First-principles data

r2SCAN run on am-InGaZnO₄, O atom (neighbours Ga at 1.94 Å (which has 4 O), In at 2.25 Å (4 O), In at 2.27 Å (4 O), In at 2.27 Å (6 O); 2.82 Å from the defect) at an O vacancy (charge +1; the missing O was bonded to 2 In and 1 Zn; nearest metals In at 1.9 Å, In at 2.2 Å, Zn at 2.5 Å, Ga at 3.4 Å and Ga at 3.6 Å) (remark: not checked against measurements; a learned potential made the glass; this form is never the stable one in HSE06) finished: A_iso(¹⁷O) = -128 MHz, smallest-magnitude principal value of the ¹⁷O hyperfine tensor = -104 MHz, intermediate-magnitude ¹⁷O A-tensor principal component = -105 MHz, principal ¹⁷O HFCC (largest in magnitude) = -175 MHz
r2SCAN run on amorphous Ga-Zn-O with Ga:Zn = 2:1, O atom (neighbours Ga at 1.84 Å (which has 4 O), Ga at 1.85 Å (3 O), Zn at 1.97 Å (4 O); 2.59 Å from the defect) at an O vacancy (charge +1; the missing O was bonded to 2 Ga and 1 Zn; nearest metals Ga at 1.8 Å, Zn at 2.4 Å, Ga at 3.0 Å, Ga at 3.1 Å and Ga at 3.2 Å) (remark: not checked against measurements; a learned potential made the glass; this form is never the stable one in HSE06) finished: A_iso(¹⁷O) = -62.2 MHz, smallest-magnitude principal value of the ¹⁷O hyperfine tensor = -49.7 MHz, intermediate-magnitude ¹⁷O A-tensor principal component = -50.4 MHz, principal ¹⁷O HFCC (largest in magnitude) = -86.5 MHz
HSE06 on r²SCAN geometries run on amorphous oxide with a metal composition of In:Ga:Zn = 1:1:2, O atom (neighbours Ga at 1.87 Å (which has 4 O), Zn at 1.93 Å (4 O), In at 2.06 Å (3 O); 3.46 Å from the defect) at an O vacancy (charge +1; the missing O was bonded to 1 In, 1 Ga and 2 Zn; nearest metals In at 1.8 Å, Zn at 2.4 Å, Zn at 2.4 Å, Ga at 2.7 Å and Zn at 3.4 Å) (remark: not checked against measurements; a learned potential made the glass; this form is never the stable one in HSE06) finished: A_iso(¹⁷O) = -34.8 MHz, smallest-magnitude principal value of the ¹⁷O hyperfine tensor = -22.2 MHz, intermediate-magnitude ¹⁷O A-tensor principal component = -22.5 MHz, principal ¹⁷O HFCC (largest in magnitude) = -59.6 MHz
HSE06 on r²SCAN geometries run on amorphous oxide with a metal composition of In:Ga:Zn = 4:1:1, O atom (neighbours In at 2.11 Å (which has 5 O), In at 2.15 Å (5 O), In at 2.19 Å (6 O); 2.65 Å from the defect) at an O vacancy holding one H (charge 0; as H on metal; the missing O was bonded to 3 In and 1 Zn; nearest metals In at 1.9 Å, Ga at 1.9 Å, In at 2.5 Å, In at 3.0 Å and Zn at 3.0 Å) (remark: not checked against measurements; a learned potential made the glass; the structure isn't a minimum in HSE06; it may ionize in a larger cell; this form is never the stable one in HSE06) finished: A_iso(¹⁷O) = -34.9 MHz, smallest-magnitude principal value of the ¹⁷O hyperfine tensor = -21.1 MHz, intermediate-magnitude ¹⁷O A-tensor principal component = -21.4 MHz, principal ¹⁷O HFCC (largest in magnitude) = -62.3 MHz
LAK on r²SCAN geometries run on amorphous In-Zn-O with In:Zn = 1:3, O atom (neighbours Zn at 1.96 Å (which has 3 O), In at 2.12 Å (5 O), Zn at 2.20 Å (4 O), In at 2.24 Å (6 O); 2.62 Å from the defect) at an O vacancy (charge +1; the missing O was bonded to 4 Zn; nearest metals Zn at 1.7 Å, Zn at 2.0 Å, Zn at 2.4 Å, Zn at 2.5 Å and Zn at 3.4 Å) (remark: not checked against measurements; a learned potential made the glass; this form is never the stable one in HSE06) finished: A_iso(¹⁷O) = -54.0 MHz, smallest-magnitude principal value of the ¹⁷O hyperfine tensor = -47.5 MHz, intermediate-magnitude ¹⁷O A-tensor principal component = -47.7 MHz, principal ¹⁷O HFCC (largest in magnitude) = -66.9 MHz
LAK on r²SCAN geometries run on amorphous In-Ga-O with In:Ga = 1:5, O atom (neighbours Ga at 1.83 Å (which has 3 O), Ga at 1.91 Å (5 O), Ga at 1.93 Å (5 O); 2.63 Å from the defect) at an O vacancy (charge +1; the missing O was bonded to 4 Ga; nearest metals Ga at 1.9 Å, Ga at 2.2 Å, Ga at 2.3 Å, Ga at 2.4 Å and Ga at 3.5 Å) (remark: not checked against measurements; a learned potential made the glass; it may ionize in a larger cell; this form is never the stable one in HSE06) finished: A_iso(¹⁷O) = -78.0 MHz, smallest-magnitude principal value of the ¹⁷O hyperfine tensor = -68.0 MHz, intermediate-magnitude ¹⁷O A-tensor principal component = -69.0 MHz, principal ¹⁷O HFCC (largest in magnitude) = -96.0 MHz
HSE06 on r²SCAN geometries run on amorphous oxide with a metal composition of In:Ga:Zn = 2:1:3, O atom (neighbours Zn at 2.04 Å (which has 5 O), In at 2.07 Å (3 O), In at 2.18 Å (6 O), In at 2.27 Å (6 O); 2.77 Å from the defect) at an O vacancy (charge +1; the missing O was bonded to 1 In and 2 Zn; nearest metals In at 1.4 Å, Zn at 2.5 Å, Zn at 2.8 Å, In at 3.0 Å and Zn at 3.2 Å) (remark: not checked against measurements; a learned potential made the glass; this form is never the stable one in HSE06) finished: A_iso(¹⁷O) = -44.9 MHz, smallest-magnitude principal value of the ¹⁷O hyperfine tensor = -29.1 MHz, intermediate-magnitude ¹⁷O A-tensor principal component = -30.0 MHz, principal ¹⁷O HFCC (largest in magnitude) = -75.7 MHz
r2SCAN run on amorphous Ga-Zn-O with Ga:Zn = 1:1, O atom (neighbours Ga at 1.82 Å (which has 4 O), Zn at 1.88 Å (4 O), Zn at 1.93 Å (4 O); 2.53 Å from the defect) at an O vacancy holding two H (charge +1; as two H on metals; the missing O was bonded to 2 Ga and 1 Zn; nearest metals Ga at 2.0 Å, Zn at 2.0 Å, Ga at 2.4 Å, Zn at 3.1 Å and Ga at 3.2 Å) (remark: a learned potential made the glass; the structure isn't a minimum in HSE06; this form is never the stable one in HSE06) finished: A_iso(¹⁷O) = -24.2 MHz, smallest-magnitude principal value of the ¹⁷O hyperfine tensor = -11.1 MHz, intermediate-magnitude ¹⁷O A-tensor principal component = -11.5 MHz, principal ¹⁷O HFCC (largest in magnitude) = -50.0 MHz
HSE06 on r²SCAN geometries run on amorphous oxide with a metal composition of In:Ga:Zn = 4:2:3, O atom (neighbours In at 2.12 Å (which has 6 O), In at 2.15 Å (4 O), In at 2.16 Å (5 O), In at 2.27 Å (6 O); 2.86 Å from the defect) at an O vacancy (charge +1; the missing O was bonded to 2 In and 1 Zn; nearest metals In at 2.0 Å, Zn at 2.1 Å, In at 2.2 Å, Ga at 3.5 Å and In at 3.5 Å) (remark: not checked against measurements; a learned potential made the glass; it may ionize in a larger cell; this form is never the stable one in HSE06) finished: A_iso(¹⁷O) = -61.0 MHz, smallest-magnitude principal value of the ¹⁷O hyperfine tensor = -54.3 MHz, intermediate-magnitude ¹⁷O A-tensor principal component = -54.4 MHz, principal ¹⁷O HFCC (largest in magnitude) = -74.3 MHz
LAK on r²SCAN geometries run on amorphous In-Zn-O with In:Zn = 1:1, O atom (neighbours Zn at 1.91 Å (which has 3 O), In at 2.24 Å (6 O), In at 2.26 Å (5 O), In at 2.43 Å (4 O); 2.39 Å from the defect) at an O vacancy (charge +1; the missing O was bonded to 1 In and 2 Zn; nearest metals Zn at 1.8 Å, In at 2.0 Å, Zn at 2.3 Å, Zn at 3.4 Å and Zn at 3.5 Å) (remark: not checked against measurements; a learned potential made the glass; this form is never the stable one in HSE06) finished: A_iso(¹⁷O) = -51.8 MHz, smallest-magnitude principal value of the ¹⁷O hyperfine tensor = -40.9 MHz, intermediate-magnitude ¹⁷O A-tensor principal component = -41.1 MHz, principal ¹⁷O HFCC (largest in magnitude) = -73.5 MHz
HSE06 on r²SCAN geometries run on amorphous oxide with a metal composition of In:Ga:Zn = 1:3:2, O atom (neighbours Ga at 1.89 Å (which has 3 O), Ga at 1.91 Å (4 O), Zn at 2.07 Å (4 O), In at 2.48 Å (6 O); 3.22 Å from the defect) at an O vacancy (charge +1; the missing O was bonded to 2 Ga and 1 Zn; nearest metals Ga at 1.7 Å, Zn at 2.9 Å, Ga at 3.0 Å, Ga at 3.1 Å and Ga at 3.3 Å) (remark: not checked against measurements; a learned potential made the glass; this form is never the stable one in HSE06) finished: A_iso(¹⁷O) = -55.5 MHz, smallest-magnitude principal value of the ¹⁷O hyperfine tensor = -45.2 MHz, intermediate-magnitude ¹⁷O A-tensor principal component = -45.6 MHz, principal ¹⁷O HFCC (largest in magnitude) = -75.7 MHz
r2SCAN run on amorphous oxide with a metal composition of In:Ga:Zn = 3:1:1, O atom (neighbours Zn at 1.85 Å (which has 4 O), Zn at 1.93 Å (4 O), In at 2.12 Å (6 O); 2.59 Å from the defect) at interstitial H (charge 0; as H on metal; nearest metals Zn at 1.7 Å, In at 1.9 Å, In at 3.4 Å, In at 3.5 Å and Zn at 3.6 Å) (remark: a learned potential made the glass; the structure isn't a minimum in HSE06; this form is never the stable one in HSE06) finished: A_iso(¹⁷O) = -29.2 MHz, smallest-magnitude principal value of the ¹⁷O hyperfine tensor = -8.0 MHz, intermediate-magnitude ¹⁷O A-tensor principal component = -8.2 MHz, principal ¹⁷O HFCC (largest in magnitude) = -71.6 MHz